Computed values

RbK2Ag3C6 (space group C2/m, no. 12) by GGA-PBEsol → mean electron mass 0.58 m_e
r-TiAl2, Zr_{Ti} center, site fraction 1/8 by MS1 → density of states within about 0.4 eV of the Fermi level 0.411 states/eV per atom
TaMo3ReS10, W_{Mo} center (site 3 of 3) in a sheet, site fraction 1/6 by GGA-PBEsol → ionization energy 5.29 eV
Ni2As(111) (space group Fm-3m, no. 225), 12.5 Å thin film by DFT-LDA → density of states within about 0.2 eV of the Fermi level 0.892 states/eV per atom
Mn2Cl2BrI (space group Cm, no. 8), V_{Cl}× center (site 2 of 2), 24-atom simulation cell by optB88-vdW → net spin moment of the cell 0.947 μB, largest spin moment on one atom 4.579 μB
HfPd2Cu(100) (space group I4/mmm, no. 139), 5.9 Å thin film by r²SCAN+SOC → calculated band gap 0.00 eV
V2MoB6 (space group P6/mmm, no. 191), Vac_{V}× center, relative to the pure elements, supercell of 54 atoms by r²SCAN-L (remark: doubtful: it includes the strain energy of another functional's geometry) → defect formation energy 1.24 eV
Cu3SiTe4 (space group I-42m), neutral Te vacancy, 32-atom cell, from the pure elements by mBEEF (remark: doubtful: it includes the strain energy of another functional's geometry) → defect formation energy 1.98 eV
ZrNbMn4 (space group P-3m1), (10-10) surface, 4.2 Å film by r²SCAN+rVV10 → net moment 2.17 μB/atom
Al5P2As2Sb(010) (space group Cm, no. 8), 8.0 Å thin film by optB86b-vdW (remark: doubtful: it includes the strain energy of another functional's geometry) → surface energy 0.89 J/m2
Ti4CuBi2(101) (space group I4/mcm, no. 140), 4.4 Å thin film by DFT-LDA → density of states within about 0.2 eV of the Fermi level 1.602 states/eV per atom
In2GeS(110) (space group I-42d, no. 122), 6.3 Å thin film by WC → electron affinity 4.19 eV
SrRu2SiP (space group I4mm), (100) surface, 4.1 Å film by optB86b-vdW (remark: doubtful: it includes the strain energy of another functional's geometry) → surface energy 1.93 J/m2
BaNi3(11-20) (space group R-3m, no. 166), 12.2 Å thin film by r²SCAN+rVV10 → work function 3.04 eV
CuMoO4-III, F_{O} center (next to 1 Cu and 1 Mo), site fraction 1/16 by DFT-LDA (remark: not the ground state; doubtful: it includes the strain energy of another functional's geometry) → substitution energy -1.46 eV
YTiGe(100) (space group I4/mmm, no. 139), 4.0 Å thin film by HSE → calculated band gap 0.00 eV